According to ωB97M-V//ωB97X-D3(BJ), the gas-phase dissociative ionization e⁻ + AlF3(NHMe2) → AlF3⁺ + HNMe2 + 2 e⁻ (remark: not checked against measurements; unsure, as CCSD(T) disagrees) has a 0 K thermochemical threshold energy of 16.08 eV.

At the ωB97M-V//ωB97X-D3(BJ) level, the gas-phase dipolar dissociation e⁻ + Pd(OAc) → Pd⁺ + OAc⁻ + e⁻ (remark: not checked against measurements) shows a 0 K thermochemical threshold energy of 7.86 eV.

According to B2GP-PLYP-D3(BJ)//ωB97X-D3(BJ), the gas-phase ion-pair formation e⁻ + SbH2(OMe) → SbH2⁻ + OCH3⁺ (rearranged) + e⁻ (remark: not checked against measurements) has a 0 K thermochemical threshold energy of 8.67 eV.

At the ωB97M-V//ωB97X-D3(BJ) level, the gas-phase dissociative ionization e⁻ + FeCpH → FeH⁺ + Cp + 2 e⁻ (remark: not checked against measurements) shows a 0 K thermochemical threshold energy of 11.17 eV.

According to PBE0-D3(BJ)//ωB97X-D3(BJ), the gas-phase dissociative electron attachment e⁻ + BMeCl2 → BCl2 + CH3⁻ (remark: not checked against measurements) has a 0 K thermochemical threshold energy of 4.48 eV.

According to B2GP-PLYP-D3(BJ)//ωB97X-D3(BJ), the electron-induced heterolysis BH(OH) → BH⁺ + OH⁻ in the gas phase (remark: not checked against measurements) has a 0 K thermochemical threshold energy of 13.44 eV.

At the PBE0-D3(BJ)//ωB97X-D3(BJ) level, neutral loss of NH3 on electron ionization of gaseous Fe(CO)4(NH3) (products: Fe(CO)4⁺ + NH3 + 2 e⁻) (remark: not checked against measurements; the double hybrid and the other functionals disagree; a ground state's spin is unsure) shows a 0 K thermochemical threshold energy of 8.21 eV.

At the r²SCAN-D4//ωB97X-D3(BJ) level, the gas-phase dissociative ionization e⁻ + MoCp(CO) → Mo(CO)⁺ + Cp + 2 e⁻ (remark: not checked against measurements; a ground state's spin is unsure) shows a 0 K thermochemical threshold energy of 10.48 eV.

At the PBE0-D3(BJ)//ωB97X-D3(BJ) level, the gas-phase electron-impact dissociative ionization Zn(O2CH)2 + e⁻ → O2CH⁺ (rearranged) + Zn(O2CH) + 2e⁻ (remark: not checked against measurements) shows a 0 K thermochemical threshold energy of 11.94 eV.

At the ωB97M-V//ωB97X-D3(BJ) level, the gas-phase dissociative electron attachment e⁻ + ZrCl3(NHMe) → ZrCl3⁻ + NHMe (remark: not checked against measurements; a ground state's spin is unsure) shows a 0 K thermochemical threshold energy of 2.59 eV.

At the ωB97M-V//ωB97X-D3(BJ) level, the gas-phase dissociative ionization e⁻ + Rh(NMe2)2 → Rh(NMe2)⁺ + NMe2 + 2 e⁻ (remark: not checked against measurements; a ground state's spin is unsure) shows a 0 K thermochemical threshold energy of 9.24 eV.

At the CCSD(T)//ωB97X-D3(BJ) level, the gas-phase dissociative electron attachment e⁻ + AlH(nPr) → AlH⁻ + nPr (remark: not checked against measurements) shows a 0 K thermochemical threshold energy of 1.51 eV.